According to LAK on r²SCAN geometries, an In atom (neighbours O at 2.04, 2.11, 2.13, 2.15 and 2.18 Å; nearest metal Zn at 2.91 Å; 3.06 Å from the defect) at interstitial H (charge 0; as H on metal; nearest metals Zn at 1.7 Å, Zn at 1.7 Å, Ga at 2.8 Å, In at 3.1 Å and In at 3.2 Å) in amorphous InGaZnO4 (cooled at 3 K/ps) (remark: a learned potential made the glass; the structure isn't a minimum in HSE06; this form is never the stable one in HSE06) has an integrated s spin density within the atom's PAW sphere of -0.002 electrons, a p-projected spin density integrated over the atomic PAW sphere of -0.003 electrons and an on-site d spin population (PAW sphere) of 0.000 electrons.

According to LAK on r²SCAN geometries, an O atom (neighbours Ga at 1.85 Å (which has 5 O), Ga at 1.87 Å (2 O), Ga at 1.96 Å (6 O); 2.94 Å from the defect) at an O vacancy holding one H (charge 0; as H on metal; the missing O was bonded to 3 Ga; nearest metals Ga at 1.6 Å, Ga at 1.8 Å, Ga at 2.3 Å, Ga at 3.4 Å and Ga at 3.5 Å) in amorphous ternary oxide containing gallium and zinc in a mole ratio of 5 to 1 (remark: a learned potential made the glass; this form is never the stable one in HSE06) has an integrated s spin density within the atom's PAW sphere of 0.006 electrons and a p-projected spin density integrated over the atomic PAW sphere of 0.046 electrons.